Simulation summary

TlAlF6 (R-3) | vdW-DF-cx | volume 12.5 Å^3/atom
IrPt<sub>5</sub> (C2/m), at 12 GPa | DFT-r2SCAN | longest Pt–neighbour distance in the first coordination sphere 2.785 angstrom | volume change -3.716 %
MgZnHg2Te4 (I-42m) | DFT-HSE06 | lattice parameter along the a axis 6.450 angstrom | unit cell dimension c 12.79 angstrom | ρ 6.250 g/cm^3 | mean nearest-neighbour distance 2.730 angstrom | shortest Zn–neighbor distance in the first coordination shell 2.673 angstrom | longest Zn–neighbour distance in the first coordination sphere 2.673 angstrom
BeHg<sub>3</sub>SeTe<sub>3</sub> (Amm2) | DFT-PBEsol | wavenumber of the lowest-lying optical phonon at the Brillouin zone centre (negative if imaginary) 18.04 cm⁻¹